Crystal & Space group & Method & Result \\
\hline
ZnScInSe3 & P21/m & r²SCAN+rVV10 shifted to the HSE06 gap & refractive index at 589 nm in a direction 44° from the a axis 3.22; refractive index at 23° from [001] at a wavelength of 589 nm 3.24; real part of the refractive index for E ∥ b at 589 nm 3.30 \\
palladium diphosphide & C2/c, No. 15 & r²SCAN & C11 144 GPa; C12 71.9 GPa; C13 105 GPa; C22 321 GPa; C23 87.0 GPa; C33 221 GPa \\
lithium cerium hafnium sulfide (Li3Ce3HfS8) & R-3m, No. 166 & r²SCAN & mean net atomic charge of Li from Bader analysis 0.91 e; mean net atomic charge of Ce from Bader analysis 1.87 e; mean net atomic charge of Hf from Bader analysis 2.28 e; mean net atomic charge of S from Bader analysis -1.33 e \\
C12H12N2Te2 & P-1, No. 2 & r²SCAN+rVV10 & energy separation ΔE to the next valence band 1.29 eV \\
Cd2ZnTe2Se & Cmc2_1, No. 36 & r²SCAN+rVV10 shifted to the HSE06 gap & refractive index along the a axis at 589 nm 2.94; real part of the refractive index for E ∥ b at 589 nm 2.92; c-axis refractive index at 589 nm 2.95 \\
VNICl3 & P-1, No. 2 & r²SCAN+U+rVV10 & energy separation ΔE to the next valence band 0.04 eV \\
Tl2CaInBr5 & Cmc21 & r²SCAN+rVV10 & closest Ca–Br contact distance 2.85 Å; closest In–Br contact distance 3.09 Å; closest Tl–Br contact distance 3.19 Å \\
SrMgMn(PO4)2 & P-1, No. 2 & r²SCAN+U & mean net atomic charge of Sr from Bader analysis 1.71 e; mean net atomic charge of Mg from Bader analysis 1.78 e; mean net atomic charge of Mn from Bader analysis 1.57 e; mean net atomic charge of P from Bader analysis 3.87 e; mean net atomic charge of O from Bader analysis -1.60 e \\
thallium silver magnesium chloride (TlAgMgCl4) & P2_1/m, No. 11 & r²SCAN+rVV10 & closest Mg–Cl contact distance 2.31 Å; closest Ag–Cl contact distance 2.56 Å; closest Tl–Cl contact distance 3.12 Å \\
C4H6O2N2 & Pc, No. 7 & r²SCAN+rVV10 shifted to the HSE06 gap & real part of the refractive index for E ∥ b at 589 nm 1.55; refractive index at 11° from [001] at a wavelength of 589 nm 1.55; refractive index at 589 nm in a direction 46° from the a axis 1.74 \\
Sc2Ir3Al intermetallic & Cmmm, No. 65 & r²SCAN & volume-normalised absorption cross-section of a small spherical particle in water over 400–700 nm 18 μm²/μm³; volume-normalised absorption cross-section of a small spherical particle in water over 700–1350 nm 5.0 μm²/μm³ \\
La2RhAl intermetallic & Amm2, No. 38 & r²SCAN & spectral width of the indefinite-permittivity range 0.00 eV; avg. Im ε_inter for λ from 800 to 2500 nm 51 \\
Al2TeSe2 & I41md & r²SCAN+rVV10 & rigidity modulus 20.2 GPa; elastic modulus (E) 49.0 GPa; Poisson's ratio 0.21; density ρ 4.00 g/cm^3; bulk modulus under hydrostatic loading 28.1 GPa; universal anisotropy 0.29 \\
pyrite-type lead dioxide & Pa-3, No. 205 & r²SCAN & intensity reflection coefficient at 450 nm 22 %; intensity reflection coefficient at 550 nm 21 %; intensity reflection coefficient at 633 nm 21 %; intensity reflection coefficient at 650 nm 21 % \\
silver palladium fluoride (AgPdF6) & P-1, No. 2 & r²SCAN & mean net atomic charge of Ag from Bader analysis 1.36 e; mean net atomic charge of Pd from Bader analysis 1.91 e; mean net atomic charge of F from Bader analysis -0.55 e \\
C15H15FN4O2S2 & P-1, No. 2 & r²SCAN+rVV10 & electron occupation of the 2p subshell per nitrogen atom 3.3; normalized first moment of the occupied N 2p projected density of states about the VBM -4.64 eV; electron occupation of the 3p subshell per sulfur atom 4.1; normalized first moment of the occupied S 3p projected density of states about the VBM -2.02 eV; electron occupation of the 2p subshell per fluorine atom 5.3; normalized first moment of the occupied F 2p projected density of states about the VBM -5.78 eV \\
scandium rhodium antimonide (Sc4RhSb) & P2_1/m, No. 11 & r²SCAN & magnetic moment 0.31 Bohr magnetons per atom \\
CuZnSi2O6 & C2/c, No. 15 & r²SCAN+U & ⟨μ_spin(Cu)⟩ including induced moments 1 Bohr magnetons \\
strontium cerium plutonium nitride (SrCePuN3) & P2_1/m, No. 11 & r²SCAN & electron density-of-states effective mass 9.0 m₀; effective conduction band density of states (300 K) 6.8e+20 per cm³; E(next same-spin CB) − E(lowest CB) 0.00 eV; energy of the opposite-spin conduction band minimum above the CBM 0.07 eV; hole effective mass 6.2 m₀; m*_DOS,h 8.1 m₀ \\
NiCu4Zn3 intermetallic & C2/m, No. 12 & r²SCAN & closest Ni–Cu contact distance 2.52 Å; shortest Cu–Cu distance 2.53 Å; closest Cu–Zn contact distance 2.54 Å; shortest Zn–Zn distance 2.56 Å \\
niobium gallium arsenide (Nb5GaAs2) & I4/mcm, No. 140 & r²SCAN & (ρλ)_max (worst transport axis) 22.4 ×10⁻¹⁶ Ω m² \\
KSmSeS & R3m, No. 160 & r²SCAN+rVV10 & effective mass of conduction electrons within the a–b plane 0.48 m₀; electron effective mass along the c axis 0.73 m₀ \\
calcium platinum zinc silicide (Ca2Pt3ZnSi4) & P-4m2, No. 115 & r²SCAN & average volume of calcium atoms by Bader partitioning 12.9 Å3; average volume of platinum atoms by Bader partitioning 26.0 Å3; average volume of zinc atoms by Bader partitioning 14.4 Å3; average volume of silicon atoms by Bader partitioning 14.0 Å3 \\
titanium disulfide & R-3m, No. 166 & r²SCAN+rVV10 & magnitude of C_Q(S) 2.47 MHz; highest-frequency S NQR line 1.24 MHz \\